Formula  Symmetry  Functional  Remark  Energy of mixing ΔE_mix (reference states: BaInAlTe4 and CaInAlTe4, both in space group P4/nbm) [meV atom⁻¹]
BaCaIn2Al2Te8  P422, no. 89  hybrid DFT (HSE06)  doubtful: it includes the strain energy of another functional's geometry  3.730